Simulation summary

InGaZnO₄ quenched into the amorphous state at 270 K ps⁻¹, O atom (bonded to 1 In and 2 Ga; 2.24 Å from the defect) at an O vacancy (charge 0; the missing O was bonded to 1 In, 2 Ga and 1 Zn; nearest metals In at 1.2 Å, Ga at 1.7 Å, Ga at 2.3 Å, Zn at 2.6 Å and In at 3.6 Å); r2SCAN (remark: such values missed their lab check; a learned potential made the glass); quadrupole coupling C_Q of ¹⁷O 5.25 MHz; field-gradient asymmetry η 0.49